First-principles data

BEEF-vdW run on FeBaO3 in Pm-3m, biaxial ε∥ = -1.5%, (001) plane finished: wavenumber of the lowest-lying optical phonon at the Brillouin zone centre (negative if imaginary) = -85.34 1/cm
DD-RSH-CAM run on Y2LuLaO6 in Pm, under uniaxial strain of +1% in the [100] direction, other dimensions fixed finished: calculated direct band gap = 6.715 eV
DFT (PBEsol) run on Ga3SbN3As in P3m1, using the Ga3AlN3As cell parameters (remark: without LO-TO splitting) finished: maximum zone-center phonon frequency (no LO-TO splitting) = 762 1/cm
r2SCAN meta-GGA run on GaAuYHg in F-43m (remark: doubtful) finished: average Fermi velocity = 9.330 10⁵ m/s
DFT (PBEsol) run on AlHfTi6 in P-6m2 finished: volume per atom = 17 Å3/atom
r2SCAN meta-GGA run on InGaAl3P5 in R3m finished: volume per atom = 21 Å3/atom
MS1 run on InIrLaCa in Amm2 finished: density of states within about 0.2 eV of the Fermi energy = 0.600 states/eV per atom, average Fermi velocity = 3.759 10⁵ m/s
DFT (PBEsol) run on BaSrAgAuO4 in P-1 finished: transverse sound velocity vt of the polycrystalline aggregate = 2.014 km/s, Debye temperature (elastic) = 265.1 K
WC run on CaRu2Sb2 in I4/mmm finished: volume per atom = 22 Å3/atom
HSE06 hybrid DFT run on Pt3Mo in P4/mmm (remark: doubtful: it includes the strain energy of another functional's geometry) finished: formation energy = -0.3 eV atom⁻¹
WC run on Cd4PdSr in F-43m finished: formation energy = -0.3 eV atom⁻¹
HSE06 hybrid DFT run on Ir3YB2 in P6/mmm (remark: without LO-TO splitting) finished: maximum zone-center phonon frequency (no LO-TO splitting) = 643 1/cm